Calculated properties

| Formula | Symmetry | Method | Result |
|---|---|---|---|
| NbCuGaAl | #47 | DFT-r2SCAN | Nb 4d orbital occupancy per atom 4.7; Nb 4d-band center vs. EF (occupied states) -2.52 eV; Cu 3d orbital occupancy per atom 9.7; Cu 3d-band center vs. EF (occupied states) -3.40 eV; Ga 4s orbital occupancy per atom 1.0; Ga 4s-band center vs. EF (occupied states) -7.46 eV |
| BaRh6Ga12 | #166 | DFT-r2SCAN | Ba 5p orbital occupancy per atom 5.9; Ba 5p-band center vs. EF (occupied states) -13.79 eV; Rh 4d orbital occupancy per atom 8.4; Rh 4d-band center vs. EF (occupied states) -2.59 eV; Ga 4s orbital occupancy per atom 1.1; Ga 4s-band center vs. EF (occupied states) -6.55 eV |
| Sr2La2MgTi3O12 | #1 | DFT-r2SCAN | conduction-band effective mass 1.10 m_0 |
| SrCaFeNbO6 | #216 | r2SCAN+U | mean atomic volume 12.4 Å3/atom |
| Na2TlUCl6 | #146 | DFT-HSE06 | magnitude of the largest U magnetic moment within atomic spheres 2.72 μB |
| C6H8O6U | P-1 | r2SCAN+rVV10 | E_form -1.01 eV atom⁻¹ |
| LaZnInSe3 | #62 | r2SCAN+rVV10 | shortest Zn–Se distance 2.43 Å; shortest La–Se distance 3.01 Å; shortest In–Se distance 3.09 Å |
| Li9Al4 | #12 | DFT-r2SCAN | bulk resistivity times mean free path along the axis where the product is largest 29.7 ×10⁻¹⁶ Ω m² |
| Sn4Sb2AsSe | #42 | r2SCAN+rVV10 | ħω_p (intraband, unscreened) 5.34 eV; smallest eigenvalue of the unscreened plasma frequency tensor 4.53 eV; ħω of the lowest plasmon 15.19 eV; quasi-static Q_LSPR (−ε1/ε2) at 633 nm 0.24; total solar absorptance of an opaque surface 30 %; visible transmittance T_vis at a film thickness of 10 nm 13 % |
| thallium selenate | #19 | DFT-r2SCAN | me*[010] 0.77 m_0; electron effective mass along c 0.96 m_0; me*[100] 1.0 m_0 |
| Mn(BF4)F | #15 | r2SCAN+U | absolute value of eQV_zz/h at the boron nucleus 0.101 MHz; maximum boron nuclear quadrupole resonance (NQR) frequency 0.056 MHz |
| TiTaFe2Ir2Al2 | #115 | DFT-r2SCAN | bulk resistivity times mean free path along the axis where the product is largest 413 ×10⁻¹⁶ Ω m² |
| Rb4CdF6 | #167 | DFT-r2SCAN | ΔE(VB1–VB2) 0.00 eV |
| lanthanum orthoantimonate | #88 | DFT-r2SCAN | conduction-band effective mass 0.51 m_0 |
| Nd2Fe12P7 | P-6 | DFT-r2SCAN | average QTAIM atomic volume of Nd 17.0 Å^3; average QTAIM atomic volume of Fe 10.9 Å^3; average QTAIM atomic volume of P 16.0 Å^3 |
| BiF5 | I4/m | DFT-HSE06 | computed VBM–CBM gap 4.11 eV |
| TiNiZn | #63 | DFT-r2SCAN | mean atomic volume 13.4 Å3/atom |
| TaV4Ga3 | Immm | DFT-r2SCAN | mean atomic volume 14.3 Å3/atom |
| Bi2ZnO5 | #61 | DFT-r2SCAN | E_form -1.20 eV atom⁻¹ |
| Ti2WIn | #123 | DFT-r2SCAN | rigidity modulus 71.1 GPa; elastic modulus (E) 183 GPa; Poisson ratio (ν) 0.29; calculated density 9.41 g cm⁻³; bulk modulus 144 GPa; universal elastic anisotropy index 0.19 |
| BaSn | #63 | DFT-r2SCAN | average interband dielectric loss factor ε″ over the 800–2500 nm band 8.6 |
| TiCuGe | Pnma | DFT-r2SCAN | CIELAB lightness 75; CIE a* 2; b* 1; CIELAB chroma 2 |
| Li2CuFeO4 | #10 | r2SCAN+U | total magnetic moment per atom 0.00 μ_B/atom |
| Li3Ce3MnSe8 | #166 | DFT-HSE06 | computed band gap in one spin channel 2.54 eV |
| K3CePu2S6 | #12 | r2SCAN+rVV10 shifted to the HSE06 gap | computed onset energy in excess of the band gap Eg 0.41 eV; photon energy hν at the 10 per micron onset of direct absorption 3.86 eV; direct absorption coefficient at 589 nm 0.00 per μm; photovoltaic efficiency limit of a 0.5 μm film from direct optical transitions 6.9 % |
| Ba5Y2Al2ZrO13 | #194 | DFT-r2SCAN | ΔE(VB1–VB2) 0.00 eV |
| YVSeS3 | #2 | DFT-HSE06 | computed VBM–CBM gap 1.83 eV |
| Mg2VN3 | #15 | DFT-r2SCAN | conduction-band effective mass at 10° from [10−1] 0.65 m_0; conduction-band effective mass at 22° from [101] 1.4 m_0; me*[010] 3.1 m_0 |
| Sr2AuSn6 | #38 | DFT-r2SCAN | DOS at the Fermi level 0.36 per eV per atom |
| LaPdPO | #129 | DFT-r2SCAN | imaginary part of the dielectric constant due to interband transitions at 0.5 eV 12; imaginary part of the dielectric constant due to interband transitions at 0.75 eV 2.7; imaginary part of the dielectric constant due to interband transitions at 1 eV 1.8; imaginary part of the dielectric constant due to interband transitions at 1.25 eV 1.6; imaginary part of the dielectric constant due to interband transitions at 1.5 eV 0.99; imaginary part of the dielectric constant due to interband transitions at 2 eV 1.8 |
| YPt2ZnGa2 | P-3m1 | DFT-r2SCAN | N(EF) including spin-orbit coupling 0.40 per eV per atom |
| ZnAl | #129 | DFT-r2SCAN | imaginary part of the dielectric constant due to interband transitions at 3 eV 10; imaginary part of the dielectric constant due to interband transitions at 5 eV 1.5 |